Task: estimate the r²SCAN result for ZrMoAl (Imma).
Answer: volume 17.9 Å³/atom

Q: What does r²SCAN give for SrZnGa2Ge (Imm2)?
A: The volume is 20.7 Å³/atom.

Task: estimate the r²SCAN result for Sr₂Pt₃ (Cmce).
Answer: interband ε2 (0.5 eV) 19, interband ε2 (0.75 eV) 20, interband ε2 (1 eV) 22, interband ε2 (1.25 eV) 21, interband ε2 (1.5 eV) 21 and interband ε2 (2 eV) 12

Task: estimate the r2SCAN+rVV10 result for C₂H₆P₂S₆ (P2₁/c).
Answer: electron mass (at 6° from c) 1.0 m_e, electron mass (along b) 1.2 m_e and electron mass (at 6° from the normal to the bc plane) 2.5 m_e

Q: What does r2SCAN+rVV10 give for La₅GeS₅ (C2/m)?
A: The wavelength (dip in reflectance) is 540 nm and the reflectance (dip in reflectance) is 19 %.

Task: estimate the r²SCAN result for Hf2Rh3In (P4/mmm).
Answer: mean Bader charge (Hf) 1.71 e, mean Bader charge (Rh) -1.29 e and mean Bader charge (In) 0.46 e

Q: What does r2SCAN+rVV10 shifted to the HSE06 gap give for CaHI2 (C2/m)?
A: The refractive index at long wavelengths is 1.86, the electronic permittivity is 3.47, the refractive index at 589 nm is 1.91, the birefringence at long wavelengths is 0.042, the birefringence at 589 nm is 0.047 and the Abbe number is 26.

Task: estimate the r²SCAN result for SrPt₃Zn₂ (P6/mmm).
Answer: formation energy -0.83 eV/atom

Task: estimate the r²SCAN result for LaMnGa₄ (Pmma).
Answer: nearest neighbours (Mn–Ga) 2.40 Å and nearest neighbours (La–Mn) 3.09 Å

Q: What does r²SCAN give for Nb₄VNi₄P₄ (I4/m)?
A: The electrons per atom (filled shells, P 3p) is 3.7 and the band centre from the Fermi level (filled shells, P 3p) is -5.53 eV.

Task: estimate the r2SCAN+rVV10 result for C₁₀H₁₈O₆ (P2₁/c).
Answer: energy above hull 138 meV/atom, cohesive energy 4.49 eV/atom and density 1.57 g/cm³

Q: What does r²SCAN give for MnAu₁₄Ga (Amm2)?
A: The volume is 17.3 Å³/atom.

Task: estimate the r²SCAN result for Sr2PN3 (Cmcm).
Answer: distance to the next valence band 0.07 eV

Q: What does r²SCAN give for SrNi₄Si₆ (I4̄2m)?
A: The states at the Fermi level per eV per atom of its element (Sr 4d) is 0.27, the states at the Fermi level per eV per atom of its element (Ni 3d) is 0.33 and the states at the Fermi level per eV per atom of its element (Si 3p) is 0.27.

Task: estimate the r²SCAN result for Ca₂EuV₂O₈ (R3̄m).
Answer: energy above hull 9 meV/atom, cohesive energy 6.04 eV/atom and density 4.55 g/cm³

Task: estimate the r²SCAN result for La2In (Cmcm).
Answer: width of hyperbolic range 0.00 eV and mean interband ε2 from 800 to 2500 nm 47